DFT results

- Ru(CH<sub>2</sub>CHCH<sub>2</sub>)<sub>2</sub>* + O* → Ru(CH<sub>2</sub>CHCH<sub>2</sub>)(CH<sub>2</sub>CHCH)* + OH* on Ru(0001): rev-vdW-DF2 (remark: a lower path, on which other bonds change too, may exist; the barrier may be far too high, as the path may not begin at the reactant's lowest pose) C–H distance in the transition state, breaking bond 1.35 Å, r(H···O) of the newly forming bond in the transition structure 1.36 Å, ν<sub>imag</sub> of the transition state (magnitude, slab frozen) 1370 cm⁻¹, net QTAIM charge on the adsorbate in the transition state -1.12 e, change in forward activation energy on including zero-point energy -0.14 eV
- CHC* + O* → C2* + OH* on Mo(111): rev-vdW-DF2 C–H distance in the transition state, breaking bond 1.42 Å, r(H···O) of the newly forming bond in the transition structure 1.35 Å, ν<sub>imag</sub> of the transition state (magnitude, slab frozen) 1456 cm⁻¹, net QTAIM charge on the adsorbate in the transition state -2.44 e, change in forward activation energy on including zero-point energy -0.09 eV
- cyclo[CCHCHCHCH]_ad + O_ad → cyclo[CCCHCHCH]_ad + OH_ad on the (211) surface of Rh: rev-vdW-DF2 C–H distance in the transition state, breaking bond 1.44 Å, r(H···O) of the newly forming bond in the transition structure 1.19 Å, ν<sub>imag</sub> of the transition state (magnitude, slab frozen) 1293 cm⁻¹, net QTAIM charge on the adsorbate in the transition state -1.04 e, change in forward activation energy on including zero-point energy -0.15 eV
- decomposition of surface-bound CH₃CH₂C(O)CHCCHC to surface-bound CH₃CH₂C(O)CHCCC and hydrogen adatom on Ir(211): rev-vdW-DF2 C–H distance in the transition state, breaking bond 1.53 Å, ν<sub>imag</sub> of the transition state (magnitude, slab frozen) 941 cm⁻¹, net QTAIM charge on the adsorbate in the transition state -0.78 e, change in forward activation energy on including zero-point energy -0.17 eV